[mBJ] ordered Hg0.25Zn0.75S0.5Se0.5 [R3m, rhombohedral]: harmonic mean of the directional hole effective masses = 0.503 m_e
[HSE06] MoNb2Pt [P4/mmm, tetragonal]: DOS within ~0.2 eV of E_F = 0.680 states/eV per atom, ⟨v_F⟩ = 5.198 10⁵ m/s
[TM] Be5Fe [F-43m, cubic]: DOS within ~0.2 eV of E_F = 0.507 states/eV per atom, spin polarisation in the vicinity of the Fermi level = -67.50 %, maximum atom-resolved spin moment = 1.497 Bohr magnetons
[HSE06] wurtzite SeZn [P63mc, hexagonal], -2.25% strain along [1-100], no Poisson relaxation: m_e* = 0.13 m_e; vs expt.: unstrained SeZn (zincblende): electron mass = 0.17 m_e (density-of-states)
[revTPSS] Ni2Pd4Cu3Al3 [P3m1]: DOS within ~0.4 eV of E_F = 0.510 states/eV per atom
[HSE06] AsNpS [P4/nmm, tetragonal], biaxially strained by +1.5% in the (001) plane, cell otherwise fixed: DOS within ~0.2 eV of E_F = 0.246 states/eV per atom, spin polarisation in the vicinity of the Fermi level = 45.85 %, maximum atom-resolved spin moment = 3.505 Bohr magnetons
[GGA-PBEsol] MoN2Sc [R-3m, rhombohedral]: average volume per atom = 10 Å^3/atom
[HSE06] Bi2ClS4Y [C2/m, monoclinic], in the unit cell of Bi2InS4Cl: theoretical direct band gap = 2.952 eV
[sX-LDA] F6MoPb [P312, trigonal], +3% uniaxial deformation along [0001]: maximum atom-resolved spin moment = 1.807 Bohr magnetons
[GGA-PBEsol] Cu5MnSb [P4/mmm, tetragonal]: DOS within ~0.2 eV of E_F = 0.455 states/eV per atom, spin polarisation in the vicinity of the Fermi level = -23.42 %, maximum atom-resolved spin moment = 3.563 Bohr magnetons, magnetocrystalline anisotropy energy E_MCA (positive favors an easy axis) = 0.017 meV/atom, MAE density (easy axis if positive) = 0.193 MJ/m³, M_orb for the most magnetic atomic species = 0.006 Bohr magnetons
[r2SCAN+D4] AgH2OCl [Pmma], +2% biaxial strain in the (001) plane (remark: doubtful): harmonic mean of the directional hole effective masses = 1.054 m_e
[LDA] C2TaZr3 [C2/m, monoclinic] (remark: doubtful: it includes the strain energy of another functional's geometry): enthalpy of formation = -0.6 eV atom⁻¹
[GGA-PBEsol] Nb2P [Pnma]: DOS within ~0.4 eV of E_F = 0.610 states/eV per atom
[r²SCAN] AlMo4N2Ru [P-6m2, hexagonal], -1.5% uniaxial deformation along [11-20]: average volume per atom = 13 Å^3/atom
[GGA-PBEsol] BPt6V2 [Fm-3m, cubic]: average volume per atom = 14 Å^3/atom
[GGA-PBEsol] AlGaNi2Sn [P2/m, monoclinic]: average volume per atom = 15 Å^3/atom
[MACE-MPA-0 (machine-learned potential)] AlNiPb [F-43m, cubic]: wavenumber of the lowest-lying optical phonon at the Brillouin zone centre (negative if imaginary) = 163.4 cm-1
[r²SCAN] ordered KLi2Sb0.5As0.5 [Pmm2, orthorhombic], under biaxial strain of +2.25% in the (001) plane: a-axis lattice constant = 4.697 angstrom, unit-cell edge length b = 7.051 angstrom, unit-cell parameter c = 6.300 angstrom, mass per unit volume = 2.408 g/cm³, ⟨d_NN⟩ = 2.814 angstrom, shortest K–X distance (X in the first shell) = 3.353 angstrom
[HSE06] HfO6PbZn2 [R3, rhombohedral], in the unit cell of Zn2HfSnO6: theoretical direct band gap = 2.739 eV
[mBEEF] BaNb5O8 [P4/m, tetragonal]: DOS within ~0.4 eV of E_F = 0.164 states/eV per atom
[HSE06+D3] C28H16N2 [C2/c, monoclinic], pressurized to 3 GPa: longest C–X distance (X = first-shell neighbor) = 1.422 angstrom, volume strain ε_V = -15.12 %
[GGA-PBEsol] RhW [Pmma, orthorhombic]: K_0 = 322 GPa
[r2SCANh] ScZrRuIn [P4mm]: average volume per atom = 19 Å^3/atom
[r²SCAN] Ti4Co3IrP4 [P-43m], on the lattice of Ti4Co3IrAs4 (remark: doubtful: two programs disagree under PBEsol): k at 589 nm = 0.744